r²SCAN run on Ti5Ga3(101) [I4/mcm, #140], d_slab = 8.9 Å finished: total magnetic moment per atom = 0.5 μB/atom
PBEsol run on Co5GaB2 [Immm] finished: total magnetic moment per atom = 0.4 μB/atom
HISS run on Ti3Au5(110) [P4/mmm, #123], d_slab = 7.2 Å finished: total magnetic moment per atom = 0.6 μB/atom
rev-vdW-DF2 run on MnFeAl [P4/nmm] finished: total magnetic moment per atom = 0.6 μB/atom
PBEsol run on FeNi5(110) [Pmmm, #47], d_slab = 6.0 Å finished: total magnetic moment per atom = 1.0 μB/atom
HSE06 run on FeCoSi(010) [Pnma, #62], d_slab = 7.4 Å finished: total magnetic moment per atom = 1.4 μB/atom
r²SCAN run on Co8Fe4SiGe3 [Pm-3m] finished: total magnetic moment per atom = 1.5 μB/atom
r²SCAN run on RbKTlFeO4 [I-4, #82] (remark: not the ground state) finished: total magnetic moment per atom = 0.6 μB/atom